compound	symmetry	case	method	remark	substitution energy [eV]
Al4Te2SeS	#156	point defect Zn_Al (site 2 of 4), 1 in 16	PBEsol+D3	doubtful: it includes the strain energy of another functional's geometry	0.83
C15 HfZn2	-	point defect Zr_Hf, 1 in 8	PW91	doubtful: it includes the strain energy of another functional's geometry	-0.24
GaAl3PSb2As	Pm	Te substituting for Sb (next to 4 Al), 1 in 8	PBEsol	doubtful	0.14
Ti2TaNbRu4	#123	point defect Hf_Ta, 1 in 4	PET-OMAD-S (machine-learned potential)	-	-0.83
Sn3SeTe2	#164	point defect As_Se, under -0.75% of biaxial strain in the (0001) plane ({111} on the underlying cubic axes), 1 in 4	r2SCAN+rVV10	doubtful: it includes the strain energy of another functional's geometry	0.68
Ga2AlP2As	P3m1	Ge substituting for Al, 1 in 4	PBEsol+D3(BJ)	-	1.53
Ta6SnPb	#200	point defect In_Pb, 1 in 4	PBEsol	-	-0.46
Zr5Al2C3	#166	point defect N_C (site 1 of 2), 1 in 9	r2SCAN+rVV10	-	-2.10
LiInTi2O6	R3	Sn substituting for In, 1 in 4	PBEsol	-	0.98
ZrO2	P42/nmc	Sb substituting for Zr, 1 in 8	LDA	doubtful: it includes the strain energy of another functional's geometry	8.17
3C-silicon carbide	-	point defect Ga_Si, 1 in 16	LDA	doubtful: it includes the strain energy of another functional's geometry	2.72
Pt3Zn3Ge2	Pm	Al substituting for Zn (next to 5 Pt and 1 Zn), 1 in 12	MACE-MPA-0 (machine-learned potential)	-	-0.87
GaAlO3	#148	point defect Si_Al, 1 in 8	PET-OMat-S (machine-learned potential)	-	2.28
MoSTe	P-3m1	Br substituting for S, 1 in 8	PBE+D3(BJ)	-	0.98
Pt4GeSi3	#6	point defect Al_Si (site 2 of 3), 1 in 12	PBEsol	-	-0.81
alpha-silicon nitride	-	point defect Sb_Si (site 2 of 2), 1 in 12	PBE	doubtful	6.54
InGaAl2N4	#6	point defect Si_Ga, 1 in 4	revPBE+D3(BJ)	doubtful: it includes the strain energy of another functional's geometry	-0.64
NaAg2	#191	point defect Cu_Ag, 1 in 18	PET-OMat-S (machine-learned potential)	-	0.51
YNbSe4	#10	point defect W_Nb, 1 in 4	PET-MAD-S 1.6 (machine-learned potential)	doubtful: it includes the strain energy of another functional's geometry	2.18
GaAlN2	#156	point defect Pb_Al (site 2 of 2), 1 in 8	r2SCAN+D3(BJ)	doubtful: it includes the strain energy of another functional's geometry	6.73
TaNbP2	#44	point defect S_P (next to 4 Nb and 2 Ta), 1 in 18	PET-MAD-S 1.6 (machine-learned potential)	-	0.03
MgAgSb (magnesium silver antimonide)	#119	point defect Te_Sb, under +1.2% of biaxial strain in the (001) plane, 1 in 8	r2SCAN+rVV10	doubtful: it includes the strain energy of another functional's geometry	0.18
MoPt2Si3	#26	point defect Al_Si (next to 1 Mo, 5 Pt and 2 Si), 1 in 12	PBEsol	-	-0.19
Mg2Cd3Te5	Cm	Hg substituting for Cd (site 2 of 3), 1 in 9	rSCAN	doubtful: it includes the strain energy of another functional's geometry	0.75